Calculated properties

crystal	space group	case	theory	remark	²⁹Si isotropic hyperfine coupling constant [MHz]	b(²⁹Si) (A∥ = a + 2b) [MHz]
4H-SiC	P63mc	P on Si's site next to Sc on Si's site, 4H polytype, charge +1, spin 1/2, on the quasi-cubic site of Si and the quasi-cubic site of Si, about C1 symmetry, nucleus: Si with 4 C at 1.87 to 1.88 Å, 1.87 Å from the atom with the most spin	PBEsol on HSE06 geometries	the isotropic part lacks core polarization	14.2	-0.95
Si	-	Fe-Au pair (Fe$_{i}$–Au$_{Si}$), charge 0, spin 3/2, about Cs symmetry, nucleus: Si with 4 Si at 2.35 to 2.41 Å and 1 Fe at 2.64 Å, 2.64 Å from the atom with the most spin	DD-PBE0 on HSE06 geometries	the isotropic part lacks core polarization	-3.79	-1.23